LAK on r²SCAN geometries predicts that an O atom (bonded to 4 Zn; 2.83 Å from the defect) at interstitial H (charge -1; as H on metal; nearest metals Zn at 1.7 Å, Zn at 1.7 Å, Zn at 2.6 Å, Zn at 2.8 Å and Zn at 3.3 Å) in non-crystalline InGaZnO4 (remark: such values missed their lab check; a learned potential made the glass; usually not the lowest form at this charge; includes a lasting rearrangement of the glass) has a C_Q(¹⁷O) of 2.69 MHz.
HSE06 on r²SCAN geometries predicts that an O atom (bonded to 3 In and 1 Zn; 2.82 Å from the defect) at an O vacancy holding one H (charge +1; as H on metal; the missing O was bonded to 2 In and 2 Zn; nearest metals Zn at 1.9 Å, In at 2.0 Å, In at 2.2 Å, Zn at 2.4 Å and Zn at 3.0 Å) in amorphous multicomponent oxide with In, Ga and Zn cations in a mole ratio of 5:1:6 (remark: such values missed their lab check; a learned potential made the glass) has a C_Q(¹⁷O) of -2.34 MHz.